free-standing Hf0.5Zr0.5O2 slab (parent phase: monoclinic P21/c, orientation: (001), cation layers: 4), Hf and Zr in alternate planes, bare by r²SCAN+rVV10 (remark: not checked against measurements) -> surface energy (mean of both faces) 1.9 J/m², energy relative to the bulk monoclinic (P21/c) phase 785.8 meV per cation, energy of the crystal that it was cut from relative to the bulk monoclinic (P21/c) phase 0.4 meV per cation, magnitude of the difference between its faces' vacuum levels 0.05 eV
a free-standing (-101) film of 8 cation layers cut from monoclinic (P21/c) HfO2, with 3 H2O taken up on each face per 35 Å² cell by r²SCAN+rVV10 (remark: this method missed its lab check) -> surface energy (mean of both faces, relative to the crystal and free H2O at 0 K) -0.3 J/m², energy change from the bare film (per H2O taken up, negative if favorable) -1.521 eV
vacuum-separated ZrO2 (112) slab containing 8 cation planes and constructed from the tetragonal structure (space group P42/nmc), indexed on a 3.6 × 3.6 × 5.2 Å cell, at +3% biaxial strain, bare by r²SCAN+rVV10 (remark: not checked against measurements; it may have no barrier to the lower form; only metastable) -> surface energy (mean of both faces, relative to the equally strained crystal) 1.8 J/m², energy relative to the bulk monoclinic (P21/c) phase without strain 667.6 meV per cation, energy above the lowest structure found for this film 39 meV per cation, magnitude of the difference between its faces' vacuum levels 0.01 eV